formula; system; functional; remark; result
gas-phase reaction SiCl3CH2CHCH2 → SiCl3CHCHCH2 + H; -; ωB97M(2)//PBE0-D3(BJ); not checked against measurements; molar reaction enthalpy at 298 K 362.1 kJ mol⁻¹
gas-phase addition pathway from MoO₂F₂ + HCHO to Mo(HCOO)(OH)F₂; -; r2SCAN-D4//ωB97X-D3(BJ); not checked against measurements; ΔH of reaction at 298 K 9.5 kJ mol⁻¹
gas-phase reaction As(OMe)3 + NH3 → As(NH2)(OMe)2 + MeOH; -; ωB97M-V//PBE0-D3(BJ); not checked against measurements; "enthalpy change of the reaction at 298 K 25.3 kJ mol⁻¹; Gibbs free energy change of the reaction at 298 K and 1 bar 21 kJ mol⁻¹; Gibbs free energy change of the reaction at 500 K and 1 bar 17 kJ mol⁻¹; Gibbs free energy change of the reaction at 700 K and 1 bar 12 kJ mol⁻¹"
gas-phase reaction HN(CH3)2 + Si(O)(OSiH3)3 → CH3NHCH2 + Si(OH)(OSiH3)3; "second reactant: a molecular model of a non-bridging oxygen, which is an Si-O radical; surface modeled: silica"; CCSD(T)//ωB97X-D3(BJ); not checked against measurements; ΔH of reaction at 298 K -128.9 kJ mol⁻¹